Calculations on NaCdAs in Pnma with r²SCAN yield a −ΔE_rxn for O2 uptake of 5.66 eV per molecule and a first-step O2 uptake by mass of 5.7 %.